First-principles data

| Compound | Case | Functional | Hirshfeld charge per CH3 group [e] | Hirshfeld charge q(O) [e] | sum of Hirshfeld atomic spin populations within each CH3 group | Hirshfeld spin on O |
|---|---|---|---|---|---|---|
| gaseous Me2O⁺ | doublet, cation of: dimethyl ether | ωB97X-D3(BJ) | 0.44 | 0.12 | 0.18 | 0.64 |